AlPO4 (I-4), at 4 GPa by DFT (PBEsol) → lattice constant a 4.631 angstrom, unit-cell parameter c 7.375 angstrom, density 2.561 g cm⁻³, mean nearest-neighbour distance 1.569 angstrom, min. O–1NN distance 1.534 angstrom, longest O bond length in the first coordination shell 1.534 angstrom; vs observed: AlPO4 (trigonal, P3121) at ambient pressure: density 2.56 g/cm³ (single crystal, 298 K)